Within r²SCAN, HfTiO4 (I41/a) (remark: doubtful: the cell and its end members may not have kept one structure) is found to have an energy of mixing from HfO2 and TiO2 in the P42/nmc structure of -65.42 meV/atom.